- InPd6Gd2 (P-3m1, trigonal): DFT-PBEsol DOS within ~0.4 eV of EF 0.452 states/eV per atom, spin polarisation near the Fermi level -16.76 %, GH 24.57 GPa, E_VRH 69.00 GPa, C11 193.1 GPa, C12 87.72 GPa
- AlAg5Au2 (Pbam, orthorhombic), neutral Al-on-Ag antisite (Al_Ag) (site 1 of 3), 32-atom simulation cell: DFT-HSE06 DOS within ~0.4 eV of EF 0.248 states/eV per atom
- NiCoTi2Ge2 (Pmc2_1, orthorhombic): DFT (LDA) DOS within ~0.4 eV of EF 0.753 states/eV per atom
- niobium monosulfide (P-6m2, hexagonal), Se on the S site (Se_S), dopant: Se, 12.5%: DFT-r2SCAN (remark: doubtful: the cells may differ in a second way, such as a distortion that only some of them made, so their differences needn't come from the stated change) DOS within ~0.4 eV of EF 0.563 states/eV per atom
- LaAu6Si2 (P4/mmm), In substituting for Si, 1 in 8: vdW-DF-C09 DOS within ~0.4 eV of EF 0.351 states/eV per atom
- Zr4SnSe5Te5 (P3m1): HSEsol DOS within ~0.4 eV of EF 0.134 states/eV per atom
- Ga6CoBa (P4/mmm, tetragonal), Cu on the Co site (Cu_Co), 1 in every 4 substituted: DFT-r2SCAN DOS within ~0.4 eV of EF 0.429 states/eV per atom
- rock-salt cadmium oxide: DFT-HSE06 (remark: doubtful: the average over energy may be far from the value at the Fermi level itself, and can even change the other way) DOS within ~0.4 eV of EF 0.022 states/eV per atom
- Hf3CSb (Cmcm, orthorhombic), O on the C site (O_C), 1 in every 6 substituted: DFT-r2SCAN DOS within ~0.4 eV of EF 0.371 states/eV per atom
- antiperovskite AlSm3C, neutral Al vacancy (V_Al), 40-atom simulation cell: DFT-r2SCAN DOS within ~0.4 eV of EF 1.749 states/eV per atom, spin polarisation near the Fermi level 50.60 %, maximum local spin moment 5.358 μ_B
- Mo3Si5C8 (R3m, rhombohedral): DFT (LDA) DOS within ~0.4 eV of EF 0.368 states/eV per atom
- La2Ag4ZnAl3 (C222): r2SCAN+D3(BJ)-ATM+SOC DOS within ~0.4 eV of EF 0.626 states/eV per atom
- ZrFeF6 (Fm-3m, cubic): r2SCAN+rVV10 (remark: doubtful: the run may have ended in a false, metastable or unconverged electronic or spin state) DOS within ~0.4 eV of EF 0.502 states/eV per atom, spin polarisation near the Fermi level -100 %
- TiMo3Se2Te6 (P3m1), neutral Mo vacancy (site 3 of 3), 36-atom cell: DFT (LDA) DOS within ~0.4 eV of EF 0.516 states/eV per atom
- YAg5Al7 (C2), Ga substituting for Al (next to 6 Ag, 7 Al and 1 Y), 1 in 14: r2SCAN+SOC DOS within ~0.4 eV of EF 0.241 states/eV per atom
- AgCuPd2Br12 (C2/m, monoclinic): r2SCAN+D3(BJ) DOS within ~0.4 eV of EF 0.440 states/eV per atom, excess enthalpy over a mechanical mixture of C2/m PdCuBr6 and C2/m PdAgBr6 1.674 meV/atom